Computed values

crystal  space group  case  functional  conduction-band effective mass [mₑ]  lab value
rock-salt CaSe  Fm-3m  -  LDA  0.36  -
wurtzite aluminum nitride  P63mc  biaxial ε_∥ = -0.5%, (10-10) plane  PBEsol  0.30  -
magnesium cyanamide  R-3m  ε_biax = +2.4% in the (0001) plane, all other strains zero  r²SCAN  0.94  -
lithium cyanamide  I4/mmm  biaxial ε_∥ = +1.5%, (001) plane  r²SCAN  0.75  -
cubic boron phosphide  -  biaxial ε_∥ = +1.2%, (001) plane  r²SCAN  0.31  unstrained BP (zincblende, F-43m): electron mass 0.67 m_e (300 K)
C  Fd-3m  +1.6% biaxial strain in the (001) plane  revPBE  0.40  unstrained C (diamond, Fd-3m): electron mass 0.386 m_e (single crystal, conductivity, time-resolved cyclotron resonance)
sodium selenide  Fm-3m  in the Na2S lattice  PBEsol  0.23  -
NaInS2  R-3m  -  LDA  0.39  -